DFT results

Compound, Symmetry, System, Theory, Remark, Result
the gas-phase reaction Si(CH3)2(N(CH3)2)2 + SiH(OSiH3)3 → Si(CH3)2(N(CH3)2)(Si(OSiH3)3) + HN(CH3)2, -, second reactant: a molecular model of a hydride; surface modeled: silica, transition-state theory with Eckart tunneling on ωB97M-V//ωB97X-D3(BJ), not checked against measurements, decadic logarithm of the reaction rate constant in cm³ per molecule per second at 100 °C in the high-pressure limit -42.7; decadic logarithm of the reaction rate constant in cm³ per molecule per second at 200 °C in the high-pressure limit -37.0; decadic logarithm of the reaction rate constant in cm³ per molecule per second at 300 °C in the high-pressure limit -33.4; decadic logarithm of the reaction rate constant in cm³ per molecule per second at 400 °C in the high-pressure limit -30.7
polar Pca2₁ ZrO2 with cation-site fractions of 3.12% Ca and 3.12% Mo, -, "stress-free, one quasi-random Zr30CaMoO64 cell", LDA, not checked against measurements, calculated band gap (counting any defect levels) 1.84 eV
Ruddlesden-Popper Sr2TiO4, -, "(001) film at +3% biaxial strain, space group Fmm2", DD-PBE0 on r²SCAN+rVV10 geometries, not checked against measurements; functionals give different space groups, calculated band gap 3.92 eV
isolated system of one neutral magnesium atom and one neutral iron atom, -, "lowest electronic state found, the interaction energy over the bare nuclei's repulsion", scalar-relativistic r²SCAN, not checked against measurements, screening function at r = 0.45 Å 0.0857; screening function at r = 0.5 Å 0.0697; screening function at r = 0.6 Å 0.0482; screening function at r = 0.7 Å 0.0350; screening function at r = 0.8 Å 0.0255; screening function at r = 0.9 Å 0.0180
Cu, Fm-3m, "substitutional-interstitial Al-N pair (Al on the Cu site), 108-site supercell, 3.23 Å apart, sharing 3 host neighbours, N beside 6 Cu", r2SCAN, not checked against measurements, pair binding energy (positive when binding is favorable) -0.068 eV
bare Pt(111), -, "reaction BuSH → SBu* + H* (by S-H scission; BuSH = butanethiol), 1.07 nm² cell, gas at 10 Pa", transition-state theory on rev-vdW-DF2//r²SCAN+rVV10, this method missed its lab check on sticking probabilities; its electronic state is in doubt, Arrhenius activation energy referenced to the adsorbed state at 250 °C 0.09 eV; log10 of the rate constant from the adsorbed state in s⁻¹ at 250 °C 11.8; log10 of the backward rate constant (s⁻¹) at 250 °C 6.2; log10 of the reaction probability per surface collision at 250 °C 0.0
the reaction Rh(C2H5)(CO)2* → Rh(C2H4)(CO)2* + H* on Al/Rh-terminated RhAl(110), -, -, r²SCAN+rVV10//rev-vdW-DF2, this method puts whole depositions too far uphill, ΔE_r (each adsorbed species calculated separately) -0.67 eV
clean tungsten (110) surface, -, "bis(ethylbenzene)molybdenum adsorbed on a full inhibitor layer of acetylacetone (enol) (bound by Hacac → C5H7O2* + ½ H2; 2.7 per nm²), less one molecule per cell,, 1.48 nm² cell", rev-vdW-DF2//r²SCAN+rVV10, not checked against measurements, molecular ΔE_ads (negative for binding) -0.70 eV
nitrided SiO2 on Si(001), -, Si atom (bonded to 1 N at 1.63 Å and 3 O at 1.64 to 1.67 Å; 1.6 Å from the defect's centre; 2.2 Å into the amorphous SiO2 from the interface) at an N dangling bond (backed by two Si) (charge -1; 1.8 Å into the amorphous SiO2 from the interface) in a stack, PBEsol ΔSCF on HSE06 geometries, atoms' shifts narrowly missed their lab check; one small model of the interface; the frozen core made Si's shifts 12% too large in test molecules, "E_B(Si 2p, with defect) − E_B(Si 2p, same atom without defect) -1.59 eV; contribution of initial-state effects to the silicon 2p XPS shift compared with the same atom without the defect -1.46 eV; final-state contribution to the Si 2p core-level shift relative to the same atom without the defect -0.13 eV"
YPdGa, Pnma, "r2SCAN structure, axes b < a < c", PBEsol, -, ballistic conductance per unit area across the (001) plane 0.376 ×10¹⁵ S/m²; ballistic conductance per unit area across the (100) plane 0.530 ×10¹⁵ S/m²; ballistic conductance per unit area across the (010) plane 0.522 ×10¹⁵ S/m²; ballistic conductance per unit area across the (110) plane 0.545 ×10¹⁵ S/m²; ballistic conductance per unit area across the (101) plane 0.480 ×10¹⁵ S/m²; ballistic conductance per unit area across the (011) plane 0.490 ×10¹⁵ S/m²
wet-etch step in which H3PO4 in water breaks the Si-N bond of the SiCN cluster model Si(OH)3-NHSi(CH3)3, -, "3 further explicit waters, etchant at 1 mol/L, associative path", ωB97M-V/SMD//B3LYP-D4, this method missed its lab check; ωB97M-V's Si-N barriers are far below those from measured etch rates, in vacuo electronic energy contribution to the free energy of activation at 25 °C 81.8 kJ/mol; continuum solvation contribution to the Gibbs energy of activation at 25 °C -53.4 kJ/mol; zero-point energy contribution to the Gibbs free energy of activation at 25 °C -5.7 kJ/mol; thermal contribution to the activation enthalpy (excluding zero-point energy) at 25 °C -0.5 kJ/mol; entropic barrier −TΔS‡ at 25 °C -0.4 kJ/mol
perovskite SrTiO3:Ba (1 Ba_Sr per 4 f.u.), -, "(111) film at +2% biaxial strain, space group Pm, pseudocubic axes a ≤ b ≤ c, single domain at 0 K and fixed strain", r²SCAN+rVV10 with PBEsol's Born charges and ε∞, "this method missed its lab check; for one orientation of the dopants; the cell is polar, so this may be a frozen ferroelectric's response; omits the quantum motion that keeps real SrTiO3 non-polar", mean static dielectric constant ε_0 79.0; static k value in the film thickness direction 68.6; static dielectric tensor component ε_aa 61.3; static dielectric tensor component ε_bb 87.9; static dielectric tensor component ε_cc 87.9
a-SiO2 surface with OH coverage of 4.1 nm⁻², -, "etch step (*O)2Si(OH)2 + H2O(g) → (*O)Si(OH)3 + *OH (H2O breaking the Si-O back bond; once the site has reacted with 1 H2O), at the Si that starts bonded to O at 1.62, O at 1.63, O at 1.63 and O at 1.64 Å, whose 1.63 Å bond breaks, 1.45 nm² cell", transition-state theory on HSE06-D3(BJ)//r²SCAN+rVV10 with a ωB97M-V cluster correction, "r2SCAN+rVV10 missed its lab check on barriers; a higher saddle may lie on the way; one patch of a glass that a learned potential made; one site of one small amorphous model; the surface is metastable, as it has a lower form", "log10 reaction rate (s⁻¹ per free site, from gas, 1 Torr, 250 °C) -9.1; log10 reaction rate (s⁻¹ per free site, from gas, 1 Torr, 600 °C) -4.7; log10(k/s⁻¹) for barrier crossing from the adsorbed state at 25 °C -17.4; log10(k/s⁻¹) for barrier crossing from the adsorbed state at 250 °C -4.6; log10(k/s⁻¹) for barrier crossing from the adsorbed state at 600 °C 2.2"
perovskite BaTiO3:Zr (1 Zr_Ti per 8 f.u.), -, "stress-free, space group R3m, pseudocubic axes a ≤ b ≤ c", r²SCAN+rVV10, "this method missed its lab check; the cell is polar, so this may be a frozen ferroelectric's response", wavenumber of the soft transverse optical phonon polarised along a 171 1/cm; soft-mode frequency along the b axis 171 1/cm; soft-mode frequency along the c axis 171 1/cm; fraction of the a-axis ionic permittivity due to the soft mode 0.18; soft-mode fraction of the ionic dielectric constant along b 0.18; ratio of the soft-mode dielectric strength to the ionic permittivity along c 0.18
CoSi, P213, C incorporated on the Si sublattice, PBEsol + defect scattering theory, "not checked against measurements; only the initial slope, as a whole at.% may add far less; may not be converged with the cell's size", specific residual resistivity (dilute limit) 70.8 μΩ cm per at.%
"tetragonal (P42/nmc) phase of Hf0.5Zr0.5O2 doped with Sc on 6.25% of cation sites, with 1.56% of the O sites vacant for charge compensation", -, "clamped to the polar phase's (111) plane at +3% biaxial strain, in its own lowest orientation, one quasi-random Hf15Zr15Sc2O63 cell", HSE06 on r²SCAN+rVV10 geometries, "the same calculation in r2SCAN+rVV10 missed its lab check; the tetragonal cell is distorted, and is tetragonal only on average", relative energy with respect to the ferroelectric Pca2_1 film 2.8 meV per formula unit
Sb atom dissolved interstitially in amorphous Al2O3, -, Fermi level at mid-gap, HSE06 on r²SCAN geometries, not checked against measurements; a learned potential made the glass, most stable charge state 1 e
*SiI2CH2CHCH2 → *SiICH2CHCH2 + *I on the Ni/Si-terminated NiSi(111) facet, -, -, r²SCAN+rVV10//rev-vdW-DF2, not checked against measurements; the surface itself rearranges, ΔE_r (each adsorbed species calculated separately) -0.66 eV
an isolated pair of neutral Cr and Kr atoms, -, "lowest electronic state found, spin-unrestricted", scalar-relativistic r²SCAN, -, ⟨S^2⟩ at 0.6 Å separation 2.02; ⟨S^2⟩ at 0.7 Å separation 2.01; ⟨S^2⟩ at 0.8 Å separation 0.00; ⟨S^2⟩ at 0.9 Å separation 2.01; ⟨S^2⟩ at 1 Å separation 2.05; ⟨S^2⟩ at 1.1 Å separation 6.02
amorphous In-Ga-Zn-O (In:Ga:Zn = 3:1:1), -, "Zn atom (neighbours O at 1.88, 1.96 and 1.97 Å; H at 1.68 Å; nearest metal Zn at 2.88 Å; 1.68 Å from the defect) at an O vacancy holding two H (charge 0; as two H on metals; the missing O was bonded to 3 In; nearest metals In at 2.0 Å, In at 2.2 Å, In at 2.5 Å, Zn at 2.6 Å and In at 3.6 Å)", r2SCAN, such values missed their lab check; a learned potential made the glass, zinc-67 quadrupolar coupling C_Q 15.8 MHz; asymmetry η_Q of the quadrupole coupling tensor 0.59
splitting of surface-bound SiI3OC(CH3)(CHC(CH3)(O)) into surface-bound acac and SiI3 fragments on the NiSi2(111) slab terminated by silicon, -, acac: acetylacetonate, harmonic transition-state theory on r²SCAN+rVV10//rev-vdW-DF2, "the same calculation in rev-vdW-DF2 missed its lab check on barriers; a lower, chelated state may have been missed; only an estimate, as no saddle converged", log10 of the rate constant of the forward reaction in s⁻¹ at 200 °C 5.3; log10 of the rate constant of the forward reaction in s⁻¹ at 300 °C 6.8; log10 of the rate constant of the forward reaction in s⁻¹ at 400 °C 7.8
TaCl5 adsorbed on a free sheet of graphene, -, "coverage 0.77 per nm², intact", r²SCAN+rVV10, -, "nearest nonbonded approach of adsorbate Ta to surface C 3.91 angstrom; largest Ta-Cl bond length change, adsorbed minus free molecule -0.088 angstrom"
amorphous In-Ga-Zn oxide (In:Ga:Zn = 4:1:1), -, "O atom (of a hydroxyl; neighbours In at 2.13 Å (which has 5 O), In at 2.25 Å (6 O), In at 2.53 Å (6 O); H at 0.978 Å; 0.98 Å from the defect) at interstitial H (charge +1; as a hydroxyl; nearest metals In at 2.4 Å, In at 2.6 Å, In at 2.7 Å, Zn at 2.7 Å and In at 3.1 Å)", r2SCAN, "not checked against measurements; a learned potential made the glass; without the cell's charged background, about 0.2 eV higher per unit of positive charge; with the core hole its sign may differ", "initial-state O 1s core-level binding energy shift relative to the O average in the defect-free film 1.16 eV; O 1s BE shift (initial state only, same atom, defective minus pristine) 1.63 eV"
unsupported (001) nanosheet comprising 2 cationic layers of t-Hf0.5Zr0.5O2 (P42/nmc), -, "indexed on a 3.6 × 3.6 × 5.2 Å cell, Hf and Zr in alternate planes, with 2 H2O taken up on each face per 26 Å² cell", r²SCAN+rVV10, "not checked against measurements; the film left that phase as it relaxed, and what it became depends on the search", "expansion (+) or contraction (−) of the 1–2 cation layer spacing relative to bulk (numbering starts at the outermost layer, both faces averaged) -2.0 %"
"p(2×1)-O/Mo(110) (0.5 ML, threefold hollow)", -, "C atom (in C6H6, which has no bond to the surface; bonded to H and 2 C; one of 6 alike) of reacted (benzene)(1,3-cyclohexadiene)ruthenium (split into C6H8Ru (on Mo and O) and C6H6 (with no bond to the surface)), coverage 0.89 per nm²", PBEsol ΔSCF on r²SCAN+rVV10 geometries, "not checked against measurements; other products may be lower; a charge-transfer final state, so the main line may lie higher", "core-level C 1s binding-energy shift (relative to C bonded to H, 2 C and Ru in gaseous Ru(C6H6)(chd), 1.41, 1.42 and 2.21 Å from its heavy neighbours, after adding the adsorbate-free surface's work function) -1.07 eV"
gaseous Zn(NHtBu)2, -, name: bis(tert-butylamido)zinc, ωB97X-D3(BJ), -, Zn–N interatomic distance (central atom to ligand) 1.809 angstrom; θ(N–Zn–N) 177 degrees
clean TiN(100), -, "(cyclopentadienyl)tris(dimethylamido)hafnium adsorbed, 1.16 nm² cell", r²SCAN+rVV10, crowded by its periodic images, nearest-neighbor distance from the molecule's Hf to surface N 2.29 angstrom; nearest-neighbor distance from the molecule's N to surface Ti 2.27 angstrom; largest Hf-N bond stretch on adsorption 13 %; net Bader charge on the adsorbed molecule -0.29 e
monoclinic HfO2, P21/c, "F on O's site next to interstitial N, charge +1, spin 1/2, on the O site with 3 Hf at a mean 2.08 Å, about C1 symmetry, nucleus: O with 4 Hf at 2.13 to 2.27 Å, 2.77 Å from the atom with the most spin", HSE06, this charge is never the stable one, isotropic ¹⁷O hyperfine constant A_iso -14.2 MHz; ¹⁷O anisotropic hfi parameter (A∥ − a)/2 -4.54 MHz; e²qQ/h for ¹⁷O -0.86 MHz; asymmetry of the EFG tensor 0.52; net spin within the atom's Voronoi cell 0.027 electrons; integrated s spin density inside the atomic PAW sphere 0.002 electrons
Ru_Al at the Σ5 (310)[001] STGB of CsCl-type IrAl, -, "most stable site, one solute atom per 0.85 nm²", r2SCAN, -, distance between the ruthenium solute and its closest iridium neighbor 2.71 angstrom; distance between the ruthenium solute and its closest aluminum neighbor 2.72 angstrom; q_Bader of the Ru solute -0.13 e; m_Hirshfeld of the Ru solute 1.49 Bohr magnetons; volume of the Voronoi polyhedron around the Ru solute 16.1 Å3
"aqueous conversion of [TeCl2(OH)2(H2O)] (distorted square pyramidal, singlet) to [TeCl2(OH)2] (seesaw, singlet)", -, balanced by liquid water, ωB97M-V/SMD//B3LYP-D4 with no outer waters, not checked against measurements, standard free energy change ΔG° at 25 °C -5.6 kJ/mol
Al_In-H complex near the a-Al2O3/a-In3GaZn2O8 interface, -, 2.3 Å into the amorphous In3GaZn2O8 from interface 1, r2SCAN, one site in one model; not checked against measurements, "binding energy of H relative to a free H atom (positive if bound), charge state +1 before and after binding 4.95 eV; binding energy of H relative to a free H atom (positive if bound), charge state 0 before and after binding 0.26 eV; binding energy E_b referenced to an isolated H atom, positive for a bound state, for the Fermi level at the valence band maximum of amorphous In3GaZn2O8 4.95 eV; binding energy E_b referenced to an isolated H atom, positive for a bound state, for the Fermi level at the middle of the amorphous In3GaZn2O8 band gap 4.50 eV; hydrogen binding energy (positive when bound, relative to the free atom) for E_F at the bottom of the conduction band of amorphous In3GaZn2O8 3.91 eV"
hexagonal La2O3, P-3m1, "Si incorporated on the La sublattice, charge +1", r2SCAN, -, mean Bader charge per atom for 2 O atoms lying 1.6 Å from the defect center -1.56 e; mean Bader charge per atom for 2 O atoms lying 1.7 Å from the defect center -1.54 e; mean Bader charge per atom for 3 La atoms lying 3.3 Å from the defect center 2.09 e; Bader partial charge q on one oxygen atom lying 3.6 Å from the defect center -1.40 e; mean Bader charge per atom for 2 O atoms lying 3.7 Å from the defect center -1.40 e; mean Bader charge per atom for 5 La atoms lying 4.0 Å from the defect center 2.12 e